Computed values

With HSE06 on r2SCAN geometries, we obtain for a Zn atom (bonded to 4 O; 3.37 Å from the defect) at interstitial H (charge -1; as a hydroxyl; nearest metals In at 2.6 Å, In at 3.0 Å, In at 3.0 Å, In at 3.3 Å and In at 3.3 Å) in amorphous In-Zn oxide (In:Zn = 5:1) (remark: such values missed their lab check; a learned potential made the glass; the structure isn't a minimum in HSE06; it may ionize in a larger cell; metals trap two of the electrons, and in HSE06 such forms are almost never as stable as charge +1; includes a lasting rearrangement of the glass) a ⁶⁷Zn quadrupole coupling constant (C_Q) of -22.8 MHz.
Calculations on the etch step (*Si)(*SiH)2Si• + ClF3(g) → (*Si)(*SiH)2SiF + ClF2(g) (the dangling bond taking F from ClF3) on Si(110) with a monolayer of H (one on each outermost Si atom) (1.25 nm² supercell) with RPBE//r2SCAN+rVV10 (remark: r2SCAN+rVV10 missed its lab check on barriers; a structure isn't fully relaxed; no saddle was found; other bonds change too; semilocal DFT tends to lower or remove radicals' barriers) yield an overall activation energy (maximum energy rise from any state to any later state, desorption included) of 1.93 eV.
Calculations on a Si atom (bonded to 3 H and N, and to 2 Cu of the surface) of intact adsorbed SiH3(NMe2) on bare Cu(111) (coverage 1.14 per nm²) with r2SCAN ΔSCF on r2SCAN+rVV10 geometries (remark: its lab check passed, but had no case like this) yield a Si 2p3/2 core-level binding energy relative to E_F (calibrated against one experimental peak) of 100.59 eV.
Calculations on a La substitutional on Hf next to a Mg substitutional on Hf in hafnium zirconate (Pc) (polar orthorhombic phase, Hf and Zr in alternate (001) planes, charge -1, atom: O with 1 O at 1.51 Å, 1 Hf at 2.18 Å, 1 Mg at 2.23 Å and 1 Zr at 2.38 Å, 2.2 Å from the defect) with r2SCAN yield a ground-state partial charge on oxygen from Bader analysis of -0.78 e and a shift in the QTAIM atomic charge of O from its value in the defect-free crystal of 0.54 e.
Calculations on an O atom (bonded to H and C) of intact adsorbed CF3COOH on bare Ge(100), with buckled dimers (p(2×2)) (coverage 0.78 per nm²) with HSE06 ΔSCF on r2SCAN+rVV10 geometries (remark: not checked against measurements) yield an O 1s core-electron binding energy shift (ΔCEBE) relative to the O with bonded neighbours H and C in CF3COOH vapour of -4.00 eV.
With optB86b-vdW on r2SCAN geometries, we obtain for dissolved Fe in HfC (Fm-3m) (rich limits set by the pure elements or spontaneous vacancies, ignoring other compounds) (remark: not checked against measurements) an equilibrium interstitial diffusion activation energy Q in the Hf-rich limit, measured from its lowest-energy site of 2.89 eV and an equilibrium interstitial diffusion activation energy Q in the C-rich limit, measured from its lowest-energy site of 4.30 eV.
With HSE06 on r2SCAN geometries, we obtain for an O atom (bonded to 3 In; 2.68 Å from the defect) at interstitial H (charge -1; as H on metal; nearest metals In at 1.8 Å, In at 2.1 Å, In at 2.3 Å, In at 2.8 Å and In at 3.5 Å) in amorphous indium gallium oxide with an atomic In:Ga ratio of 3:1 (remark: such values missed their lab check; a learned potential made the glass; usually not the lowest form at this charge; the sign means little, as η is near 1) a ¹⁷O QCC (C_Q) of -1.94 MHz.
With RPBE on r2SCAN+rVV10 geometries, we obtain for one cadmium atom on an unsupported, defect-free monolayer of 1T-HfS2 (remark: the same calculation in r2SCAN+rVV10 missed its lab check; may not be converged) a penetration transition-state energy vs. free atom of 5.19 eV.
With optB86b-vdW on r2SCAN geometries, we obtain for Ni in solid solution in ScAl (Pm-3m) (rich limits from the elemental reference phases or the onset of spontaneous vacancy formation, neglecting secondary compound phases) (remark: the same calculation in r2SCAN missed its lab check; may not be converged with the cell's size; this route is in doubt) an equilibrium activation energy Q for diffusion via Sc vacancies in the Sc-rich limit, measured from its lowest-energy site of 3.81 eV and an equilibrium E_a for Sc-vacancy-assisted diffusion from the ground-state site, Al-rich of 1.81 eV.
Calculations on the decomposition of surface-bound CF2C(O)O to surface-bound CFC(O)O and fluorine adatom on Ir(100) with optB88-vdW//rev-vdW-DF2 (remark: the same calculation in rev-vdW-DF2 missed its lab check) yield a transition-state energy relative to the adsorbed reactant of 0.57 eV.
With HSE06 ΔSCF on r2SCAN+rVV10 geometries, we obtain for a C atom (in C9H23HfN2O; bonded to 3 H and C; one of 4 alike) of the adsorbed product of the step O-Hf(NEtMe)3* + iPrOH → O-Hf(NEtMe)2(OiPr)* + HNEtMe (earlier: Hf(NEtMe)4 binds at O-H and loses NEtMe as HNEtMe) on OH-terminated α-cristobalite SiO2(101) bearing 4.9 single Si–OH groups per square nanometer (coverage 0.61 × 10¹⁴ cm⁻²) (remark: not checked against measurements; the product may have lower forms) a C 1s core-level shift (CLS) relative to C bonded to 3 H and C in gas-phase iPrOH, averaged over 2 such atoms of -0.74 eV.
With ωB97X-D3(BJ), we obtain for the gas-phase reaction SnHCl + H2 → SnH2 + HCl a Sn–Cl interatomic distance for the bond that reacts in the first reactant of 2.36 angstrom, a Mayer bond order of the first reactant's reacting tin–chlorine bond of 0.99, a Hirshfeld charge of Sn in the first reactant of 0.39 e, a length of the reacting H–H bond in the second reactant of 0.76 angstrom and a bond order (Mayer) of the second reactant's H-H bond involved in the reaction of 1.00.
Calculations on an O vacancy with added H and F near the interface of SiO2 on the polar faces of 4H-SiC (0.9 Å into the amorphous SiO2 from interface 1, the Si face (0001) of 4H-SiC against SiO2) with r2SCAN (remark: one site in one model; its depth differs with its charge; the same calculation in HSE06 missed its lab check) yield a trap energy E_T − E_V for the +2/0 transition, with E_V of 4H-SiC of 0.79 eV.
Calculations on CH3CH2O adsorbed on Ru(0001) precovered with 1.3 cod per nm² (1.59 nm² cell, cod: 1,5-cyclooctadiene) with RPBE//rev-vdW-DF2 (remark: the same calculation in rev-vdW-DF2 missed its lab check on clean surfaces) yield a formation energy E_f with respect to gaseous CH4, H2O and H2 of 2.04 eV.
With r2SCAN, we obtain for a Be substitutional on Si next to a Mg substitutional on Si in 4H-carborundum (lowest-energy configuration for each charge state) (remark: the spin is unsure; not checked against measurements) an Ω_rel for q = -1 with E_F at the valence-band maximum of 5.8 Å^3, an Ω_rel for q = -1 with E_F at the conduction-band minimum of 5.4 Å^3, a rate of change of the formation energy with equibiaxial tensile strain in (001), charge -1, Fermi level at the top of the valence band of -29 meV/%, a rate of change of the formation energy with uniaxial-stress tensile strain along [100], q = -1, Fermi energy at the valence band edge, lowest value over orientations of -57 meV/% and an upper limit over orientations of the formation energy vs. tensile strain slope, uniaxial stress along [100], charge -1, Fermi energy at the valence band edge of 54 meV/%.
With optB88-vdW//rev-vdW-DF2, we obtain for the reaction Ru(tmm)(CO)3* → Ru(tmm)(CO)2* + CO* on Al-terminated RuAl(100) precovered with 3.1 CH3CH(CH2)CH3 per nm² (1.61 nm² cell, tmm: trimethylenemethane) (remark: the same calculation in rev-vdW-DF2 missed its lab check on clean surfaces' barriers; any barrier to entering the layer is left out) an energy of the activated complex relative to the reactant in the gas phase of -0.77 eV.
With RPBE//rev-vdW-DF2, we obtain for the reaction H2* → 2 H* on Si-terminated PtSi(011) (axes b < a < c) precovered with 15.8 Si per nm² (1.58 nm² cell) (remark: the search may have missed a lower arrangement of the layer) a transition-state energy relative to the adsorbed reactant of 0.77 eV and an energy of the activated complex relative to the reactant in the gas phase of 0.80 eV.
With PBE0-D3(BJ)//ωB97X-D3(BJ), we obtain for the gas-phase dissociative ionization e⁻ + CoCp(CO)(thf) → CoCp(CO) + THF⁺ + 2 e⁻ (thf: tetrahydrofuran) (remark: not checked against measurements; a ground state's spin is unsure) a thermodynamic threshold (T = 0 K) of 9.49 eV.
With r2SCAN with semicore states, we obtain for an O atom (bonded to 3 In and 1 Zn at 2.00 to 2.31 Å) in amorphous indium zinc oxide with an atomic In:Zn ratio of 1:1 (quenched, defect-free, sample ID 6) (remark: such values missed their lab check; a learned potential made the glass; the sign means little, as η is near 1) a ¹⁷O QCC (C_Q) of -2.90 MHz.
With r2SCAN, we obtain for one nitrogen atom introduced into the amorphous Ir45Ta55 structure (in one cell, at the highest saddle of the easiest endless path, with nearby atoms Ta 1.98, Ir 2.05, Ta 2.12, Ta 2.37 Å away, without zero-point energy) (remark: not checked against measurements; for H in metallic glasses such barriers are mostly above the measured ones; a learned potential made the glass) a permeation activation energy (per atom, referenced to gas-phase N2) of 0.49 eV and a diffusion barrier of 3.46 eV.
Calculations on NH2O⁻-induced Si–H bond rupture in Si(SiH3)(OH)2-H (a molecular model of silicon) in aqueous media (with 3 extra explicit water molecules and 1 M etchant, via an associative route) with DLPNO-CCSD(T)/CBS//B3LYP-D4 plus ωB97M-V/SMD solvation (remark: this method missed its lab check) yield a free energy of the pre-reaction complex with respect to the isolated reactants at 25 °C of -27.7 kJ mol⁻¹, a free energy of TS1 (Si–O formation with H transfer) relative to the isolated reactants at 25 °C of 11.4 kJ mol⁻¹, a ΔG(INT1, adduct) at 25 °C relative to separated reactants of -11.4 kJ mol⁻¹, a ΔG‡(TS2) with respect to the separated reactants for Si–H bond scission at 25 °C of 48.7 kJ mol⁻¹, a G_rel of intermediate 2 after bond scission and attachment of a new group to the center (25 °C, reference: separated reactants) of 13.4 kJ mol⁻¹ and a free energy of the third activated complex (H transfer) relative to the sum of the individual reactant free energies at 25 °C of 19.7 kJ mol⁻¹.
Calculations on substitutional O on the As site at the Al-core 90° Shockley partial in aluminium arsenide (F-43m) (Burgers vector 1/6⟨112⟩, line along ⟨110⟩, glide plane (111), core structure: glide set, with the double-period reconstruction, one defect per 16.1 Å of line) with HSE06 on r2SCAN geometries (remark: not checked against measurements) yield a most stable charge state at the dislocation core with the Fermi level at mid-gap of 1 e, a lowest-formation-energy charge state in the bulk crystal, E_F at midgap of 1 e, a (+1/0) transition level above the bulk valence band maximum for the defect in bulk material of 1.41 eV and a (0/-1) transition level above the bulk valence band maximum for the defect in bulk material of 1.45 eV.
Calculations on the TiN/Al0.86B0.14N/TiN stack in short circuit ((0001)-oriented wurtzite film, N-terminated (111) electrodes) (t = 8 cation layers, cation-ordered alloy (minority species in zigzag chains), TiN (B1) strained to lattice-match the film, monodomain state) with TASK on r2SCAN+rVV10 geometries (remark: the same calculation in r2SCAN+rVV10 missed its lab check; an electrode reconstructed; an interface reacted; includes any change in the interface's bonding) yield a change in the interfacial barrier E_C − E_F on ferroelectric switching (P away from minus toward the electrode) of -0.03 eV.
Calculations on the band of the O-H stretch of hydrogen-bonded OH bonded to two Hf (one mode per cell) at the reacting site after the step O-H* + HfCp2Cl2 → O-Hf(C5H5)2Cl* + HCl on hydroxylated m-HfO2(-111) with 2.3 terminal and 2.3 bridging OH groups per nm² (1.3 nm² supercell) with rev-vdW-DF2 (remark: such values missed their lab check in r2SCAN+rVV10; the product may have lower forms) yield an ω_harm of 3261 cm^-1.